Simulation summary

An O atom (neighbours Ga at 1.87 Å (which has 5 O), In at 2.10 Å (5 O), In at 2.12 Å (4 O); 2.5 Å from the defect) at an O vacancy holding two H (charge 0; as two H on metals; the missing O was bonded to 3 In and 1 Zn; nearest metals Zn at 1.9 Å, In at 2.2 Å, In at 2.2 Å, In at 2.3 Å and Ga at 3.1 Å) in a-InGaZnO4 model prepared by cooling at 3 K/ps was studied in LAK on r2SCAN geometries (remark: such values missed their lab check; a learned potential made the glass), where its ¹⁷O quadrupole coupling C_Q (eQV_zz/h) equals 4.54 MHz and its ηQ equals 0.37.

A Zn atom (bonded to 5 O; 3.90 Å from the defect) at an O vacancy holding one H (charge -1; as H on metal; the missing O was bonded to 2 In and 1 Zn; nearest metals In at 1.6 Å, In at 2.1 Å, In at 2.2 Å, Zn at 2.6 Å and Zn at 3.1 Å) in amorphous In-Ga-Zn-O (In:Ga:Zn = 3:1:1) was studied in LAK on r2SCAN geometries (remark: such values missed their lab check; a learned potential made the glass; it may ionize in a larger cell; metals trap two of the electrons, and in HSE06 such forms are almost never as stable as charge +1), where its QCC C_Q for Zn-67 equals 25.0 MHz.

Within ωB97X-D3(BJ), the gas-phase oxidative addition Pt(CH3)2(cod) + HI → PtH(CH3)2(cod)I (cod: 1,5-cyclooctadiene) (remark: a species has a lower, rearranged form; the path may end in a higher isomer of the product) is found to have a q(Pt) (Hirshfeld, product) of 0.45 e.

An O atom (neighbours Zn at 1.88 Å (which has 4 O), Zn at 2.02 Å (3 O), Zn at 2.05 Å (4 O), In at 2.24 Å (5 O); 2.55 Å from the defect) at interstitial H (charge 0; as H on metal; nearest metals Zn at 1.6 Å, Zn at 2.1 Å, Zn at 2.8 Å, Zn at 3.2 Å and In at 3.3 Å) in amorphous In-Ga-Zn-O (In:Ga:Zn = 1:1:2) was studied in HSE06 on r2SCAN geometries (remark: a learned potential made the glass; the structure isn't a minimum in HSE06; this form is never the stable one in HSE06), where its isotropic hyperfine interaction constant of the ¹⁷O nucleus equals -43.7 MHz, its smallest-magnitude principal value of the ¹⁷O hyperfine tensor equals -17.5 MHz, its ¹⁷O hyperfine principal value (intermediate in magnitude) equals -18.2 MHz and its largest-magnitude principal value of the ¹⁷O hyperfine tensor equals -95.3 MHz.

The band of the antisymmetric Hf-N stretch of N bonded to two C and Hf (mixed with the rock of CH3 bonded to N; one mode per cell) at the reacting site after the step Ge-H* + Hf(NEtMe)4 → Ge-Hf(NEtMe)3* + HNEtMe on H/Ge(100)-(2×1) at 1 ML coverage (one H on each dimerized Ge) (1.3 nm² cell) was studied in r2SCAN+rVV10 (remark: the product may have lower forms), where its band position (harmonic approximation) equals 517 cm^-1 and its harmonic frequency of the deuterated isotopologue (D replacing H) equals 465 cm^-1.

Within PBE0-D3(BJ), the gas-phase reaction cyclo[C(CH2CH3)CH2CH2CH2CH] → cyclo[C(CH2)CH2CH2CH2CH] + CH3 is found to have a reaction enthalpy at 298 K of 302.1 kJ/mol and a reaction entropy change, ΔSr, at 298 K and 1 bar of 166 J/(mol K).

CHNH(ads) on HfSi(210) (Si-term., b < c < a) was studied in r2SCAN+rVV10//rev-vdW-DF2 (remark: the same calculation in rev-vdW-DF2 missed its lab check), where its ΔE_form with CH4, NH3 and H2 gases as the energy reference equals 1.17 eV.

the aqueous cleavage of the Si-O bond of Si(OH)-O at a corner of the prism Si6O9, on the edge between its two triangles, whose other corners bear H (a cluster model of SiO2) by F⁻ (3 further explicit waters, etchant at 1 mol/L, associative path) was studied in LC-ωPBE-D3(BJ)/SMD//B3LYP-D4 (remark: this method missed its lab check; the change with temperature is unreliable), where its log10 of the pseudo-first-order Eyring rate constant per bond in s⁻¹ at 80 °C and 1 mol/L etchant equals 0.5.

Within a mean-field microkinetic model on optB88-vdW//rev-vdW-DF2 (worse than guessing on published processes), NiSi2 thermal ALD with alternating NiCl2 and SiH2Cl2 pulses, NiCl2 first, on Si-terminated NiSi2(111) (doses: 10 Pa for 2 s then 100 Pa for 10 s, with 5 s purges) (remark: this model missed its lab check; growth from the precursor alone may be false; some by-products' volatility is assumed; saturation is unsure, as dense layers rebuild the surface; no growth of NiSi2; that may be false, as this functional puts deposition too far uphill; not yet steady) is found to have a net Ni atom uptake per ALD cycle at 100 °C of 0.025 atoms/nm² and a net Si atom uptake per ALD cycle at 100 °C of 0.012 atoms/nm².

Within r2SCAN on r2SCAN+rVV10 geometries, a Mo atom (in Cl3HMo; bonded to H and 3 Cl, and to O of the surface) of the adsorbed product of the step O-MoCl4* + AlHMe2 → O-MoHCl3* + AlMe2Cl (earlier: MoCl5 binds at O-H and loses Cl as HCl) on α-cristobalite SiO2(101) with 4.9 single silanols per nm² (coverage 0.61 per nm²) (remark: the product may have lower forms; less sure, as electrons probably drifted into a level that the hole pulls down) is found to have a Bader charge of Mo with the core hole (hole charge included) of 1.71 e, an on-site spin magnetic moment μs of Mo (XPS final state, with core hole) of 0.76 μ_B and a number of electrons gained by the adsorbate on core-hole formation from Bader analysis, which overestimates the charge transfer of 0.36.

A Zn atom (bonded to 3 O; to 4 O without the defect; 2.32 Å from the defect) at an O vacancy (charge +2; the missing O was bonded to 4 Zn; nearest metals Zn at 2.1 Å, Zn at 2.3 Å, Zn at 2.3 Å, Zn at 2.4 Å and Zn at 2.9 Å) in amorphous gallium zinc oxide with an atomic Ga:Zn ratio of 1:5 was studied in HSE06 on r2SCAN geometries (remark: such values missed their lab check; a learned potential made the glass), where its QCC C_Q for Zn-67 equals 55.6 MHz.

Sc(CH3NC(CH3)NCH2) adsorbed on Al/Sc-terminated Al3Sc(111) precovered with 12.1 N per nm² (1.16 nm² cell) was studied in rev-vdW-DF2 (remark: this method missed its lab check on clean surfaces; the surface itself rearranges; the layer rearranges into a lower form than its reference; the layer has a lower arrangement that the search missed; may include a further rebuilding of the surface), where its energy of formation from Sc(s), CH4(g), NH3(g) and H2(g) equals -0.19 eV.